crystal	system	method	remark	result
amorphous HfO2 with 6.7 OH per nm²	reaction C3H9Si* + H2O → C3H10OSi + H* at a full inhibitor layer of methoxytrimethylsilane (bound by SiMe3(OMe) + H* → SiC3H9* + CH4O; 2.5 per nm²), 1.19 nm² cell, gas at 10 Pa	transition-state theory on HSE06-D3(BJ)//r²SCAN+rVV10	r2SCAN+rVV10 missed its lab check on layers' densities and losses; one patch of a glass that a learned potential made; with estimated vibrations	base-10 logarithm of the per-site net rate in s⁻¹ at 150 °C, assuming no competing reactions -14.3; base-10 logarithm of the per-site net rate in s⁻¹ at 250 °C, assuming no competing reactions -11.5; base-10 logarithm of the per-site net rate in s⁻¹ at 350 °C, assuming no competing reactions -9.6; base-10 logarithm of the per-site net rate in s⁻¹ at 450 °C, assuming no competing reactions -8.2
amorphous In-Ga-Zn oxide (In:Ga:Zn = 1:1:2)	O atom (bonded to 2 In and 2 Zn at 1.91 to 2.27 Å), defect-free, quenched sample 2	r²SCAN	such values missed their lab check; a learned potential made the glass	¹⁷O quadrupolar coupling constant C_Q 2.21 MHz; electric field gradient asymmetry parameter 0.77
bare Mo(110)	reaction [C4H9O3P]H* + MoOCl4 → [C4H9O3P]MoOCl3* + HCl at a full inhibitor layer of butylphosphonic acid (bound by BuPO3H2 → PC4H10O3* + ½ H2; 5.9 per nm²), less one molecule per cell,, 1.54 nm² cell	optB88-vdW//r²SCAN+rVV10	not checked against measurements; from a constrained structure, not a true saddle; its electronic state is in doubt; the adsorbed precursor is ionized, so this holds only at about one per cell; the reference layer relaxed to a lower form	activation barrier from the adsorbed state 3.44 eV
an isolated pair of neutral Mn and In atoms	lowest electronic state found, relative to the separate atoms	scalar-relativistic ωB97M-V	not checked against measurements	interaction potential at an internuclear distance of 0.7 Å 597.0 eV; interaction potential at an internuclear distance of 0.8 Å 361.0 eV; interaction potential at an internuclear distance of 0.9 Å 231.2 eV; interaction potential at an internuclear distance of 1 Å 153.0 eV; interaction potential at an internuclear distance of 1.1 Å 101.8 eV; interaction potential at an internuclear distance of 1.2 Å 68.80 eV